formula & symmetry & case & method & remark & result \\
\hline
Au2 Mg4 Zn1 & R$\bar{3}$m, No. 166 & tin substitutional on zinc, 1/7 substitution & r2SCAN+SOC & - & electronic density of states near the Fermi level (within about 0.4 eV) 0.289 states/eV per atom \\
AgGa7 & Fm-3m & Si substituting for Ga (next to 12 Ga), 1 in 28 & DFT (r2SCAN) & doubtful & electronic density of states near the Fermi level (within about 0.4 eV) 0.368 states/eV per atom \\
Ca2Au2Al & - & (100) film, about 15 Å thick (on the ordered crystal's own axes) & hybrid DFT (HSE06) & - & work function φ 2.70 eV \\
Ag1 Co3 Nb2 & Ama2, No. 40 & - & DFT (r2SCAN) & - & average volume per atom 13.8 A^3/atom \\
RaMnSbF & P4/nmm & (100) surface, 4.5 Å film & hybrid DFT (HSE06) & not the ground state & electronic density of states near the Fermi level (within about 0.2 eV) 0.199 states/eV per atom; spin polarization near E$_{F}$ 13.30 %; maximum atom-resolved spin moment 4.064 μB \\
Au2 Ga2 Hf1 La1 & P$\bar{6}$m2, No. 187 & (11$\bar{2}$0) face, 8.9-Å-thick slab & hybrid DFT (HSE06) & - & electronic density of states near the Fermi level (within about 0.2 eV) 0.532 states/eV per atom \\
diyttrium carbide & P$\bar{3}$m1, No. 164 & (11$\bar{2}$0) face, 5.3-Å-thick slab & hybrid DFT (HSE06) & doubtful: it includes the strain energy of another functional's geometry & E$_{surf}$ 1.32 J/m^2 \\
C1 N1 Ti1 Zr1 & R3m, No. 160 & selenium substitutional on nitrogen, 1/7 substitution & SevenNet-0 (machine-learned potential) & - & ΔE$_{sub}$ 2.76 eV \\
InGaSTe & P-6m2 & neutral O interstitial, 32-atom cell & HSE06+D3(BJ) & - & computed electronic gap between occupied and empty levels 0.065 eV \\
FeCu4S4 & I-42m & Mn substituting for Fe, 1 in 4 & DFT (LDA) & - & electronic density of states near the Fermi level (within about 0.4 eV) 0.416 states/eV per atom; spin polarization near E$_{F}$ 48.61 %; net magnetic moment of the simulation cell (spin only) 14.99 μB; maximum atom-resolved spin moment 3.159 μB \\
As2 In6 P3 Sb1 & Pm, No. 6 & neutral vacancy on the phosphorus sublattice (site 3 of 3), 24 atoms per supercell, pure elements as reference & SevenNet-0 (machine-learned potential) & - & formation energy 1.64 eV \\
Cl2 Co2 O4 Sr3 & I4/mmm, No. 139 & (101) face, 3.8-Å-thick slab & DFT (LDA) & - & computed E$_{gap}$ 0.00 eV \\
Mg1 Te4 Zn3 & - & thin (11$\bar{2}$0)-oriented layer, ≈11 Å thick, Te → Se substitution at the outermost Te sites & DFT (r2SCAN) & - & conduction band minimum below the vacuum level 3.08 eV \\
As4 Hf1 Pd4 Zr2 & P1, No. 1 & neutral vacancy on the arsenic sublattice (site 2 of 4), supercell size: 33 atoms & optB88-vdW & - & electronic density of states near the Fermi level (within about 0.4 eV) 0.352 states/eV per atom \\
strontium orthostannate & P4$_{2}$/ncm, No. 138 & iron substitutional on tin, 1/4 substitution & hybrid DFT (HSE06) & doubtful & ΔE$_{sub}$ 1.31 eV \\
Be1 Ge1 N2 & Pna2$_{1}$, No. 33 & (100) face, 7.7-Å-thick slab & DFT-PBEsol & - & E$_{surf}$ 2.10 J/m^2 \\
Mo1 W3 & I4/mmm, No. 139 & (100) face, 8.9-Å-thick slab & HSE12s & - & computed E$_{gap}$ 0.00 eV \\
Ge2 Ni1 Sr1 & Cmcm, No. 63 & (001) face, 6.3-Å-thick slab & DFT (r2SCAN) & - & work function φ 3.66 eV \\
Sc2PBi & R-3m & (11-20) surface, 9.5 Å film & r2SCAN+SOC & - & work function φ 4.09 eV \\
MgAuSb & F-43m & (110) surface, 9.1 Å film & DFT (r2SCAN) & - & E$_{surf}$ 0.68 J/m^2 \\
AgInS2 & Pna21 & (100) surface, 10.5 Å film & hybrid DFT (HSE06) & - & mean nearest-neighbor separation 2.436 Å; slab thickness between the outermost nuclei 8.940 Å; shortest interatomic distance 2.378 Å \\
Se3 Si1 Y4 & I4/mmm, No. 139 & neutral silicon-on-selenium antisite defect (site 2 of 2), 32 atoms per supercell, pure elements as reference & DFT (LDA) & doubtful: it includes the strain energy of another functional's geometry & formation energy 2.00 eV \\
PtPd3Se8 & C2/m & neutral Pd vacancy (site 1 of 2), 36-atom cell, from the pure elements & PET-MAD-S 1.6 (machine-learned potential) & doubtful: it includes the strain energy of another functional's geometry & formation energy 2.12 eV \\
Gd2S3 & Pnma & (001) surface, 15.1 Å film & DFT (r2SCAN) & - & conduction band minimum below the vacuum level 3.45 eV \\